First-principles data

Cu2NiSn (Cmcm) | r2SCAN | density of electronic states g(E) within roughly 0.2 eV on either side of the Fermi level 0.439 states/eV per atom
orthorhombic Ta5NbC3N3 (Amm2, #38), (010) slab, d_slab = 13.6 Å | LDA | density of electronic states g(E) within roughly 0.2 eV on either side of the Fermi level 0.351 states/eV per atom
tetragonal CrNbO4 (I-4m2, #119) | PBEsol | density of electronic states g(E) within roughly 0.2 eV on either side of the Fermi level 0.142 states/eV per atom | spin polarisation of the electronic states near the Fermi level 69.78 % | maximum site-projected spin moment 2.316 μB
tetragonal Co2Cu (I4/mmm, #139), (100) slab, d_slab = 5.1 Å | PW91 | density of electronic states g(E) within roughly 0.2 eV on either side of the Fermi level 0.903 states/eV per atom | spin polarisation of the electronic states near the Fermi level -63.54 % | maximum site-projected spin moment 1.828 μB